- gas-phase dissociation InMe2(SiMe3) → InMe(SiMe3) + CH3: r2SCAN-D4//ωB97X-D3(BJ) (remark: not checked against measurements) BDE at 0 K 2.38 eV
- gas-phase dissociation PGMEA → CH3CHOC(O)CH3 + CH2OMe, parent molecule: 1-methoxy-2-propyl acetate: PBE0-D3(BJ)//ωB97X-D3(BJ) (remark: not checked against measurements) BDE at 0 K 3.38 eV
- cleavage of the GeO–I bond in gas-phase GeOI: r2SCAN-D4//ωB97X-D3(BJ) (remark: not checked against measurements) BDE at 0 K 0.65 eV
- cleavage of the SiF2Br–Br bond in gas-phase SiF2Br2: r2SCAN-D4//ωB97X-D3(BJ) (remark: not checked against measurements) BDE at 0 K 4.01 eV
- cleavage of the Ge(OH)3–H bond in gas-phase GeH(OH)3: PBE0-D3(BJ)//ωB97X-D3(BJ) (remark: not checked against measurements) BDE at 0 K 3.36 eV
- gas-phase dissociation Li(Me-amd) → Li + Me-amd, Me-amd: N,N'-dimethylacetamidinato: ωB97M-V//ωB97X-D3(BJ) (remark: not checked against measurements) BDE at 0 K 3.80 eV
- the gas-phase dissociation BCpCl2 → BCpCl + Cl: ωB97M-V//ωB97X-D3(BJ) (remark: not checked against measurements) BDE at 0 K 5.01 eV
- gas-phase dissociation Pd(allyl)(OH) → Pd(OH) + allyl: CCSD(T)//ωB97X-D3(BJ) (remark: not checked against measurements) BDE at 0 K 3.05 eV
- gas-phase dissociation ZnMePh → ZnPh + CH3: ωB97M-V//ωB97X-D3(BJ) (remark: not checked against measurements) BDE at 0 K 3.18 eV
- the gas-phase dissociation EtC≡CEt → CH3CH2CC + C2H5, parent molecule: 3-hexyne: r2SCAN-D4//ωB97X-D3(BJ) (remark: not checked against measurements) BDE at 0 K 5.01 eV
- the gas-phase dissociation SnH2(OH2) → SnH2 + H2O: B2GP-PLYP-D3(BJ)//ωB97X-D3(BJ) (remark: not checked against measurements) BDE at 0 K 0.46 eV
- dissociation of gaseous Ni(PH3) into Ni and PH3: CCSD(T)//ωB97X-D3(BJ) (remark: not checked against measurements; some of this molecule's thresholds have a large triples correction) BDE at 0 K 1.31 eV
- gas-phase dissociation RuCp(dmpd) → RuCp + dmpd, dmpd: 2,4-dimethylpentadienyl: PBE0-D3(BJ)//ωB97X-D3(BJ) (remark: not checked against measurements) BDE at 0 K 5.05 eV
- gas-phase dissociation SnH2(iPr) → SnH(iPr) + H: CCSD(T)//ωB97X-D3(BJ) (remark: not checked against measurements) BDE at 0 K 2.01 eV
- gas-phase dissociation ZnMe(iBu) → Zn(iBu) + CH3: PBE0-D3(BJ)//ωB97X-D3(BJ) (remark: not checked against measurements) BDE at 0 K 2.99 eV
- gas-phase RuCl2(OH) fragmentation yielding RuCl2 and OH: PBE0-D3(BJ)//ωB97X-D3(BJ) (remark: not checked against measurements; a ground state's spin is unsure) BDE at 0 K 2.44 eV
- gas-phase dissociation GeMe4 → GeMe3 + CH3: PBE0-D3(BJ)//ωB97X-D3(BJ) (remark: not checked against measurements) BDE at 0 K 3.34 eV
- cleavage of the Se(SH)–H bond in gas-phase SeH(SH): ωB97M-V//ωB97X-D3(BJ) (remark: not checked against measurements) BDE at 0 K 2.83 eV
- the gas-phase dissociation Ru(Me-amd)(CO)2 → Ru(CO)2 + Me-amd, Me-amd: N,N'-dimethylacetamidinato: r2SCAN-D4//ωB97X-D3(BJ) (remark: not checked against measurements) BDE at 0 K 3.91 eV
- gas-phase dissociation GeH2(OMe)2 → GeH2(OMe) + OCH3: ωB97M-V//ωB97X-D3(BJ) (remark: not checked against measurements) BDE at 0 K 3.81 eV
- gas-phase La(NH2)3 fragmentation yielding La(NH2)2 and NH2: PBE0-D3(BJ)//ωB97X-D3(BJ) (remark: not checked against measurements) BDE at 0 K 3.89 eV
- gas-phase dissociation Ph → C6H4 (SMILES c1ccccc#1) + H, parent molecule: phenyl radical: ωB97M-V//ωB97X-D3(BJ) (remark: not checked against measurements) BDE at 0 K 3.63 eV
- the gas-phase dissociation SiHFCl → SiFCl + H: CCSD(T)//ωB97X-D3(BJ) (remark: not checked against measurements) BDE at 0 K 1.87 eV
- the gas-phase dissociation SbH2(OiPr) → SbH2 + OiPr: ωB97M-V//ωB97X-D3(BJ) (remark: not checked against measurements) BDE at 0 K 2.72 eV